Q: What does r2SCAN give for Sr2RuAuN (space group P4/mmm)?
A: The elastic constant C$_{11}$ is 117 GPa, the elastic constant C$_{12}$ is 27.0 GPa, the elastic constant C$_{13}$ is 32.6 GPa, the elastic constant C$_{33}$ is 342 GPa, the elastic constant C$_{44}$ is 23.5 GPa and the elastic constant C$_{66}$ is 25.0 GPa.

Task: estimate the r2SCAN result for Ni$_{3}$BaSi$_{2}$ (space group P6$_{3}$/mmc, hexagonal).
Answer: elastic constant C$_{11}$ 173 GPa, elastic constant C$_{12}$ 119 GPa, elastic constant C$_{13}$ 39.6 GPa, elastic constant C$_{33}$ 162 GPa and elastic constant C$_{44}$ 38.5 GPa